| compound | symmetry | system | functional | remark | result |
|---|---|---|---|---|---|
| Ti2N | P42/mnm | dissolved Ir, rich limits set by the pure elements or spontaneous vacancies, ignoring other compounds | optB86b-vdW on r2SCAN geometries | the same calculation in r2SCAN missed its lab check | equilibrium activation energy Q for diffusion via Ti vacancies in the Ti-rich limit, measured from its lowest-energy site 5.61 eV; activation energy for Ti-vacancy-mediated diffusion at equilibrium under N-rich conditions, referenced to the most stable site 3.43 eV |
| TiB<sub>2</sub> | No. 191 | Nb dissolved, chemical-potential range limited by precipitation of the pure elements or by vacancies forming spontaneously, without other compounds as competing phases | RPBE on r2SCAN geometries | the same calculation in r2SCAN missed its lab check; may not be converged with the cell's size; this route is in doubt | equilibrium activation energy Q for diffusion via Ti vacancies in the Ti-rich limit, measured from its lowest-energy site 11.73 eV; activation energy for Ti-vacancy-mediated diffusion at equilibrium under B-rich conditions, referenced to the most stable site 8.62 eV |
| TiSi<sub>2</sub> | No. 63 | Cr dissolved, chemical-potential range limited by precipitation of the pure elements or by vacancies forming spontaneously, without other compounds as competing phases | RPBE on r2SCAN geometries | the same calculation in r2SCAN missed its lab check; this route is in doubt | equilibrium activation energy Q for diffusion via Ti vacancies in the Ti-rich limit, measured from its lowest-energy site 8.06 eV; activation energy for Ti-vacancy-mediated diffusion at equilibrium under Si-rich conditions, referenced to the most stable site 5.32 eV |
| TiSi | No. 62 | Mo dissolved, chemical-potential range limited by precipitation of the pure elements or by vacancies forming spontaneously, without other compounds as competing phases | RPBE on r2SCAN geometries | the same calculation in r2SCAN missed its lab check | equilibrium activation energy Q for diffusion via Ti vacancies in the Ti-rich limit, measured from its lowest-energy site 6.45 eV; activation energy for Ti-vacancy-mediated diffusion at equilibrium under Si-rich conditions, referenced to the most stable site 4.97 eV |